O in-diffusion at Si-terminated NbSi2(10-12), adsorbed oxygen at 4.9 atoms per nm² (5 per cell), only the most loosely bound atom below the surface, moving from its most favorable site at most 2.15 Å deep to the most favorable one between 2.15 and 4.3 Å deep by BEEF-vdW on rescaled rev-vdW-DF2 geometries (remark: not checked against measurements; not the effective barrier, as the route passes a lower minimum that would trap the atom) → energy of the saddle point relative to the starting site, without zero-point energy 2.36 eV
outward diffusion of O at the N-terminated ε-TaN(10-11) surface, the most weakly bound atom of an adsorbed layer of 9.5 O atoms/nm² (8 per cell), with the others left on the surface, from its most stable site 2.15 to 4.3 Å deep to that up to 2.15 Å deep by r2SCAN+rVV10 on rescaled rev-vdW-DF2 geometries (remark: not checked against measurements; the layer reconstructs the surface, and other reconstructions may be lower; a whole plane shifted sideways, so it may depend on the slab's size; metastable, as a structure with a displaced host atom lies lower; the saddle leads to a state with a displaced host atom; not the effective barrier, as the route passes a lower minimum that would trap the atom) → energy of the saddle point relative to the starting site, without zero-point energy 1.20 eV
outward diffusion of phosphorus at the Ni-terminated δ-Ni2Si(100) surface, lattice setting b < a < c, 1.9 × 10¹⁴ P atoms/cm², initial state the most stable site at depth ≤ 2.15 Å, final state the most stable surface site by BEEF-vdW on rescaled rev-vdW-DF2 geometries (remark: not checked against measurements; a host atom moved far off its site; the highest saddle may be that of a move along the surface; the saddle leads to a state with a displaced host atom; not the effective barrier, as the route passes a lower minimum that would trap the atom) → energy of the saddle point relative to the starting site, without zero-point energy 0.49 eV
inward diffusion of H at the stepped Ru(10-15) surface, 1.0 H atoms/nm², from its most stable site up to 2.15 Å deep to that 2.15 to 4.3 Å deep by rev-vdW-DF2 (remark: not checked against measurements; not the effective barrier, as the route passes a lower minimum that would trap the atom) → energy of the saddle point relative to the starting site, without zero-point energy 0.53 eV
inward P diffusion step at the Al3Sc(111) surface terminated by Al and Sc, 1.1 × 10¹⁴ P atoms/cm², migration from the most favorable site no deeper than 2.15 Å to the most favorable one 2.15–4.3 Å deep by BEEF-vdW on rescaled rev-vdW-DF2 geometries (remark: not checked against measurements; a host atom moved far off its site; metastable, as a structure with a displaced host atom lies over 1 eV lower; the saddle leads to a state with a displaced host atom; not the effective barrier, as the route passes a lower minimum that would trap the atom) → energy of the saddle point relative to the starting site, without zero-point energy 1.12 eV
inward diffusion of O at the Co/Si-terminated CoSi(100) surface, the most weakly bound atom of an adsorbed layer of 5.1 O atoms/nm² (4 per cell), with the others left on the surface, from its most stable site up to 2.15 Å deep to that 2.15 to 4.3 Å deep by r2SCAN+rVV10 on rescaled rev-vdW-DF2 geometries (remark: not checked against measurements; the slab may have a lower magnetic state; magnetic, but relaxed without spin; not the effective barrier, as the route passes a lower minimum that would trap the atom) → energy of the saddle point relative to the starting site, without zero-point energy 2.51 eV
diffusion of subsurface O toward the W(110) surface, 10.5 at./nm² of adsorbed O (6 per simulation cell), weakest-bound atom migrating from the deeper (2.15–4.3 Å) to the shallower (≤ 2.15 Å) subsurface region, most stable site in each, others as surface spectators by RPBE on rescaled rev-vdW-DF2 geometries (remark: not checked against measurements; not the effective barrier, as the route passes a lower minimum that would trap the atom) → energy of the saddle point relative to the starting site, without zero-point energy 0.69 eV
outward diffusion of O at the Si-terminated IrSi(011) surface, axes b < a < c, the most weakly bound atom of an adsorbed layer of 5.1 O atoms/nm² (4 per cell), with the others left on the surface, from its most stable site 2.15 to 4.3 Å deep to that up to 2.15 Å deep by BEEF-vdW on rescaled rev-vdW-DF2 geometries (remark: not checked against measurements; the layer reconstructs the surface, and other reconstructions may be lower; a whole plane shifted sideways, so it may depend on the slab's size; metastable, as a structure with another adatom moved lies lower; the saddle leads to a state with a displaced host atom; the saddle leads to a state with another adatom moved; not the effective barrier, as the route passes a lower minimum that would trap the atom) → energy of the saddle point relative to the starting site, without zero-point energy 0.71 eV